Simulation summary

interstitial-type H defect near the boundary of non-crystalline ZrO₂ on non-crystalline Al₂O₃, 1.7 Å inside a-Al₂O₃ from interface 1, coordinated by 1 O (q = +1) or 1 Al (q = -1) by r2SCAN (remark: one site in one model; the same calculation in HSE06 missed its lab check) => thermodynamic charge-state transition energy (+1/-1) measured from the valence band top of amorphous ZrO₂ 3.07 eV